When Ba₃Sc₂IrO₉ (space group P3̄m1, trigonal) is calculated with DFT-HSE06, the computed direct gap Eg^dir is 1.92 eV.